Simulation summary

At the r2SCAN+DMFT at 600 K with a fixed double counting level, AlB2-type MnB2 (space group #191) (double counting: fixed, kelvin: 600) shows a magnetic-ion contribution to the states at the poorer edge of the DMFT gap (0 if there is no gap or a wide band sets it) of 0.00 %. According to r2SCAN+DMFT at 600 K with a fixed double counting, Y3FeGe3 (space group C2/m) (double counting: fixed, kelvin: 600) has a magnetic-ion contribution to the states at the poorer edge of the DMFT gap (0 if there is no gap or a wide band sets it) of 0.00 %. According to r2SCAN+DMFT at 600 K with a fixed double counting, MnCo10B3 (space group #225) (double counting: fixed, kelvin: 600) has a magnetic-ion contribution to the states at the poorer edge of the DMFT gap (0 if there is no gap or a wide band sets it) of 0.00 %. At the r2SCAN+DMFT at 600 K with a fixed double counting level, MnFeCo6 (space group #38) (double counting: fixed, kelvin: 600) shows a magnetic-ion contribution to the states at the poorer edge of the DMFT gap (0 if there is no gap or a wide band sets it) of 0.00 %. At the r2SCAN+DMFT at 600 K with a fixed double counting level, Mn2Fe7 (space group P-3m1) (double counting: fixed, kelvin: 600) shows a magnetic-ion contribution to the states at the poorer edge of the DMFT gap (0 if there is no gap or a wide band sets it) of 0.00 %.